Simulation summary

Q: What does r²SCAN+rVV10 give for Sr2ZnBiAs [#36] (evaluated at temperature T = 600 K)?
A: The median free path (heat carriers) is 11 nm, the median speed (heat carriers) is 1.8 km/s and the median lifetime (heat carriers) is 6.1 ps.

Task: estimate the r²SCAN+rVV10 result for Cd2SnGeAs4 [I-4] (at 600 K).
Answer: median free path (heat carriers) 94 nm, median speed (heat carriers) 2.1 km/s and median lifetime (heat carriers) 44 ps

Task: estimate the DFT (r2SCAN) result for BaCaSn [Pnma] (at 300 K).
Answer: median free path (heat carriers) 26 nm, median speed (heat carriers) 1.8 km/s and median lifetime (heat carriers) 15 ps

Task: estimate the r²SCAN+rVV10 result for SnF4 (stannic fluoride) [#139] (evaluated at temperature T = 600 K).
Answer: median free path (heat carriers) 4.8 nm, median speed (heat carriers) 5.0 km/s and median lifetime (heat carriers) 1.0 ps

Task: estimate the DFT (r2SCAN) result for Ba2Nb5O9 [#123] (evaluated at temperature T = 300 K).
Answer: median free path (heat carriers) 24 nm, median speed (heat carriers) 3.1 km/s and median lifetime (heat carriers) 9.4 ps

Q: What does r²SCAN+U give for Zn2CoTeO6 [#15] (evaluated at temperature T = 300 K)?
A: The median free path (heat carriers) is 120 nm, the median speed (heat carriers) is 3.1 km/s and the median lifetime (heat carriers) is 31 ps.

Task: estimate the DFT (r2SCAN) result for Ca2BN2H [#62] (evaluated at temperature T = 600 K).
Answer: median free path (heat carriers) 5.6 nm, median speed (heat carriers) 3.0 km/s and median lifetime (heat carriers) 1.6 ps

Q: What does DFT (r2SCAN) give for LaYS3 (lanthanum yttrium sulfide) [#62] (evaluated at temperature T = 600 K)?
A: The median free path (heat carriers) is 9.3 nm, the median speed (heat carriers) is 2.7 km/s and the median lifetime (heat carriers) is 3.3 ps.

Task: estimate the r²SCAN+rVV10 result for Ba3FeUS6 [#167] (evaluated at temperature T = 300 K).
Answer: median free path (heat carriers) 33 nm, median speed (heat carriers) 2.3 km/s and median lifetime (heat carriers) 14 ps

Task: estimate the DFT (r2SCAN) result for BaB4Se7 [#31] (evaluated at temperature T = 600 K).
Answer: median free path (heat carriers) 14 nm, median speed (heat carriers) 2.2 km/s and median lifetime (heat carriers) 5.5 ps

Task: estimate the DFT (r2SCAN) result for RbEu3F10 [#225] (evaluated at temperature T = 300 K).
Answer: median free path (heat carriers) 21 nm, median speed (heat carriers) 2.2 km/s and median lifetime (heat carriers) 8.0 ps

Q: What does r²SCAN+U give for MgNiGe2O6 [#15] (evaluated at temperature T = 600 K)?
A: The median free path (heat carriers) is 24 nm, the median speed (heat carriers) is 3.2 km/s and the median lifetime (heat carriers) is 6.8 ps.